compound, space group, system, method, result
51R-silicon carbide, R3m, "+2% (0001) biaxial strain, out-of-plane dimension fixed", SevenNet-0 (machine-learned potential), "energy relative to the unstrained cell 13.09 meV/atom; mean in-plane stress, positive in tension 9.576 GPa"
CsKFe4As4, Cmmm, -1.5% uniaxial strain along [100], MACE-MPA-0 (machine-learned potential), "energy relative to the unstrained cell 1.329 meV/atom; uniaxial stress, positive in tension -1.351 GPa"